According to LAK on r2SCAN geometries, a Zn atom (bonded to 4 O; 3.49 Å from the defect) at interstitial H (charge -1; as H on metal; nearest metals Zn at 1.6 Å, In at 1.9 Å, In at 2.3 Å, Zn at 3.0 Å and Zn at 3.5 Å) in amorphous phase of In-Ga-Zn-O with 3:1:1 cation stoichiometry (remark: such values missed their lab check; a learned potential made the glass; usually not the lowest form at this charge) has a quadrupole coupling C_Q of ⁶⁷Zn of -15.9 MHz.

At the HSE06 ΔSCF on r2SCAN+rVV10 geometries level, a Br atom (bonded to Al of the surface; accepting an H bond from F) of reacted HBr (split into Br (on Al) and H (on F)) on AlN(0001), with three F for every four top Al atoms (coverage 1.00 per nm²) (remark: not checked against measurements; the slab has an unscreened polarization field; other products may be lower) shows a core-level Br 3d5/2 binding-energy shift (relative to Br bonded to H in gaseous HBr) of -1.48 eV.

At the HSE06 on r2SCAN geometries level, an In atom (bonded to 5 O; to 6 O without the defect; 2.44 Å from the defect) at an O vacancy (charge 0; the missing O was bonded to 4 In; nearest metals In at 1.7 Å, In at 1.9 Å, In at 2.3 Å, In at 2.4 Å and Ga at 3.5 Å) in amorphous In-Ga oxide (In:Ga = 2:1) (remark: such values missed their lab check, which had only other elements; a learned potential made the glass; it may ionize in a larger cell) shows a quadrupole coupling C_Q of ¹¹⁵In of 261 MHz.

According to r2SCAN+rVV10//rev-vdW-DF2, MeCpH adsorbed on Si-terminated ZrSi2(021) (axes c < a < b) (MeCpH: 1-methylcyclopentadiene) (remark: the same calculation in rev-vdW-DF2 missed its lab check on binding energies) has a harmonic free energy of adsorption at 10 Pa (200 °C) of -0.27 eV, a harmonic free energy of adsorption at 10 Pa (300 °C) of 0.02 eV and a harmonic free energy of adsorption at 10 Pa (400 °C) of 0.32 eV.

According to r²SCAN, an O atom (neighbours Ga at 1.92 Å (which has 4 O), Zn at 1.97 Å (4 O), Zn at 2.05 Å (4 O), Zn at 2.13 Å (3 O); 2.51 Å from the defect) at an O vacancy holding one H (charge -1; as H on metal; the missing O was bonded to 1 Ga and 3 Zn; nearest metals Ga at 1.6 Å, Zn at 1.8 Å, Zn at 2.1 Å, Zn at 2.7 Å and Ga at 3.2 Å) in a-Ga-Zn-O (cation ratio Ga:Zn = 1:5) (remark: such values missed their lab check; a learned potential made the glass; metals trap two of the electrons, and in HSE06 such forms are almost never as stable as charge +1) has a quadrupole coupling C_Q of ¹⁷O of -2.54 MHz and a field-gradient asymmetry η of 0.58.

At the HSE06-D3(BJ) level, the band of the bend of OH bonded to Hf and Si (one mode per cell) at the reacting site after the step O-HfCl3* + H2Se → O-HfCl2(SeH)* + HCl (earlier: HfCl4 binds at O-H and loses Cl as HCl) on α-cristobalite SiO2(101) with 4.9 single silanols per nm² (1.6 nm² cell) (remark: not checked against measurements; the product may have lower forms) shows an infrared intensity (per cell, field normal to the surface) of 130 km/mol.

According to HSE06 on r2SCAN geometries, an O atom (bonded to 1 Ga and 2 Zn; 3.81 Å from the defect) at interstitial H (charge -1; as H on metal; nearest metals Zn at 1.6 Å, Zn at 1.7 Å, Ga at 2.5 Å, Zn at 2.9 Å and Zn at 2.9 Å) in a-Ga-Zn-O (cation ratio Ga:Zn = 1:2) (remark: such values missed their lab check; a learned potential made the glass; usually not the lowest form at this charge; includes a lasting rearrangement of the glass) has a quadrupole coupling C_Q of ¹⁷O of 5.01 MHz.

At the r²SCAN level, an O vacancy holding one H in amorphous Al-Sn-Zn oxide (Al:Sn:Zn = 1:2:4) (remark: a learned potential made the glass; not checked against measurements; leaves out levels buried in the valence band; some of its traps are shallow in r2SCAN, and may ionise in a larger cell) shows a standard deviation over sites of the filled Kohn-Sham defect level (charge -1) of 0.19 eV.